Simulation summary

Compound	Space group	Theory	Result
MoPd2	Immm	r²SCAN	NN Pd–Pd separation 2.72 Å; NN Mo–Mo separation 2.74 Å
MgAl2VO6	P1	r2SCAN+U	NN V–O separation 1.81 Å; NN Al–O separation 1.84 Å; NN Mg–O separation 1.99 Å